First-principles data

When a Zr dopant on a Mg site in periclase (magnesium oxide) (charge 0, spin 1, about D4h symmetry, nucleus: Mg with 6 O at 2.10 to 2.13 Å, 3.0 Å from the atom with the most spin, mean of 8 alike) is calculated with DD-PBE0 on HSE06 geometries, the ²⁵Mg nuclear quadrupole coupling constant is 1.32 MHz and the net spin within the atom's Voronoi cell is 0.017 electrons.